DFT results

According to AM05, CSi4Ta2Zr4 (space group C2/m) (remark: doubtful: it includes the strain energy of another functional's geometry) has an E_mix (ref. Zr4Ta2C5 and Zr4Ta2Si5, both C2/m) of 44.60 meV atom⁻¹.